Calculations on GaLiCs2As2 (space group Pmm2, #25) with r²SCAN yield a ρ of 4.29 g/cm3, a signed distance to the hull of all other phases (positive above) of 87 meV/atom and a cohesive energy per atom of 2.53 eV per atom.
With r2SCAN+rVV10, we obtain for Zn2Se4O9 (space group P2) a ρ of 4.06 g/cm3 and a cohesive energy per atom of 3.59 eV per atom.
Experiment gives GaTeCl (phase not stated) a density of 4.17 g/cm³. With vdW-DF3-opt2, we obtain for GaTeCl (space group Pnnm, #58) a ρ of 4.51 g/cm3 and a signed distance to the hull of all other phases (positive above) of -49 meV/atom.
When TiAl3 (I4/mmm) is measured, the density is 3.35 g/cm³. Calculations on D022 TiAl3 (space group I4/mmm) with r²SCAN yield a ρ of 3.42 g/cm3, a signed distance to the hull of all other phases (positive above) of 10 meV/atom, a cohesive energy per atom of 4.30 eV per atom and a DOS at E_F of 0.39 per eV per atom.
Calculations on PaCoCa2O6 (space group R-3, #148) with r2SCAN+U yield a ρ of 6.22 g/cm3 and a signed distance to the hull of all other phases (positive above) of 108 meV/atom.
Calculations on ZrSrN2 (space group P4/nmm, #129) with r²SCAN yield a ρ of 5.05 g/cm3, a signed distance to the hull of all other phases (positive above) of -88 meV/atom and a cohesive energy per atom of 5.83 eV per atom.
Experiment gives Cs2S2 (Immm) a density of 3.83 g/cm³. Calculations on Cs2S2 (space group Immm) with r2SCAN+rVV10 yield a ρ of 3.30 g/cm3, a signed distance to the hull of all other phases (positive above) of 12 meV/atom and a cohesive energy per atom of 3.08 eV per atom.
Calculations on CuZr5Sb3 (space group P6_3/mcm, #193) with r²SCAN yield a ρ of 7.86 g/cm3, a cohesive energy per atom of 5.22 eV per atom and a DOS at E_F of 0.477 per eV per atom.
With GGA-PBEsol, we obtain for CsAg2PS4 (space group C2) a ρ of 3.99 g/cm3.
With r²SCAN, we obtain for Pt3Sb2 (space group Ibam) a ρ of 14.25 g/cm3, a signed distance to the hull of all other phases (positive above) of 8 meV/atom, a cohesive energy per atom of 4.81 eV per atom and a DOS at E_F of 0.25 per eV per atom.
Calculations on NaCoC2O6 (space group R-3c, #167) with r²SCAN yield a ρ of 3.45 g/cm3, a signed distance to the hull of all other phases (positive above) of -25 meV/atom and a cohesive energy per atom of 5.34 eV per atom.
Measurements on AlNaSiO4 (lo-carnegieite) find a density of 2.513 g/cm³ (294 K). With r²SCAN, we obtain for AlNaSiO4 (space group P6_3, #173) (treated as non-magnetic) a ρ of 1.87 g/cm3 and a cohesive energy per atom of 5.89 eV per atom.
Calculations on LiGaH4 (space group I41/a) with r2SCAN+rVV10 yield a ρ of 2.35 g/cm3, a signed distance to the hull of all other phases (positive above) of 42 meV/atom and a cohesive energy per atom of 2.45 eV per atom.
With r²SCAN, we obtain for La2HgThO6 (space group P63/mmc) a ρ of 7.64 g/cm3, a signed distance to the hull of all other phases (positive above) of 1 meV/atom and a cohesive energy per atom of 6.36 eV per atom.
Calculations on AgPt2H (space group P3m1, #156) with r²SCAN yield a ρ of 16.10 g/cm3, a signed distance to the hull of all other phases (positive above) of 62 meV/atom, a cohesive energy per atom of 4.12 eV per atom and a DOS at E_F of 0.34 per eV per atom.
With r²SCAN, we obtain for Zn3Cu2Ca (space group P6/mmm, #191) a ρ of 6.25 g/cm3, a cohesive energy per atom of 2.62 eV per atom and a DOS at E_F of 0.39 per eV per atom.
With r2SCAN+rVV10, we obtain for BeRaCl4 (space group I4_1/a, #88) a ρ of 3.95 g/cm3, a signed distance to the hull of all other phases (positive above) of 18 meV/atom and a cohesive energy per atom of 4.13 eV per atom.
With r²SCAN, we obtain for AlIr2Mg (space group Fm-3m, #225) a ρ of 13.02 g/cm3, a signed distance to the hull of all other phases (positive above) of -2 meV/atom, a cohesive energy per atom of 5.65 eV per atom and a DOS at E_F of 0.23 per eV per atom.
With r2SCAN+rVV10, we obtain for Zr3LiSbTe3 (space group P2_1/m, #11) a ρ of 6.07 g/cm3, a signed distance to the hull of all other phases (positive above) of 75 meV/atom, a cohesive energy per atom of 4.70 eV per atom and a DOS at E_F of 0.26 per eV per atom.
Calculations on Li5OBr3 (space group Immm) with GGA-PBEsol yield a ρ of 3.33 g/cm3.
Calculations on CsMnCrI6 (space group C2) with r2SCAN+U yield a ρ of 4.47 g/cm3 and a signed distance to the hull of all other phases (positive above) of 139 meV/atom.
With r²SCAN, we obtain for In3La (space group Pm-3m, #221) a ρ of 7.41 g/cm3, a cohesive energy per atom of 3.37 eV per atom and a DOS at E_F of 0.576 per eV per atom.
Calculations on PdKH4 (space group P4/mmm, #123) with r2SCAN+rVV10 yield a ρ of 3.85 g/cm3, a signed distance to the hull of all other phases (positive above) of 37 meV/atom, a cohesive energy per atom of 2.66 eV per atom and a DOS at E_F of 0.06 per eV per atom.
With r2SCAN+U, we obtain for Gd2MgFeO6 (space group R-3) a ρ of 7.48 g/cm3 and a signed distance to the hull of all other phases (positive above) of 70 meV/atom.